DFT results

HSE12 predicts that Pb4Sn2S2Te3Se [C2] (remark: doubtful: the cell and its end members may not have kept one structure) has an energy of mixing from Pb2SnSSe2 and Pb2SnSTe2 in the Imm2 structure of 6.559 meV/atom.

PBEsol predicts that YGaSe2 [R-3m] (remark: without LO-TO splitting) has a highest zone-center phonon frequency of 206 cm-1.